Computed values

Q: What does TM give for CrCo2Zn (Fm-3m)?
A: The formation energy is 0.1 eV/atom.

Task: estimate the rev-vdW-DF2 result for WNb2CN2 (Amm2, orthorhombic).
Answer: density of states within about 0.2 eV of the Fermi level 0.183 states/eV per atom

Task: estimate the DD-r²SCANH result for Ca3STe2 (I4/mmm, tetragonal) (keeping the Sr3STe2 lattice).
Answer: calculated band gap 3.4 eV

Task: estimate the PET-OMat-S (machine-learned potential) result for NiLaGe2 (R-3m, rhombohedral).
Answer: lowest optical phonon at the zone centre (negative if imaginary) 114.6 cm⁻¹

Q: What does GGA-PBEsol give for ZnCdMgO3 (P3m1, trigonal) (under 5 GPa)?
A: The lowest optical phonon at the zone centre (negative if imaginary) is 40.87 cm⁻¹, the mean lattice thermal conductivity at 300 K is 12.07 W/(m K), the lattice thermal conductivity across the c axis at 300 K is 15.83 W/(m K), the lattice thermal conductivity along the c axis at 300 K is 4.558 W/(m K) and the mean lattice thermal conductivity at 300 K with a single isotope of each element is 12.67 W/(m K).

Q: What does GGA-PBEsol give for ordered Ta0.5Nb0.5Ru2Co (I4/mmm, tetragonal) (remark: without LO-TO splitting)?
A: The highest zone-center phonon frequency is 251 cm-1.

Measurements on CaTiO3 (perovskite, Pnma) find a density of 3.98 g/cm³.
Q: What does r²SCAN give for CaTiO3 (calcium titanate) (R-3, rhombohedral)?
A: The density is 3.731 g/cm³, the mean distance to the nearest neighbour is 1.960 Å, the lattice constant a is 5.285 Å, the lattice constant c is 15.01 Å and the mean distance from the Ti site to its 6 nearest neighbours is 1.990 Å.

Q: What does HSE06 give for AgTeO (P1, triclinic) ((001) plane strained biaxially by -2%)?
A: The calculated band gap is 1.0 eV.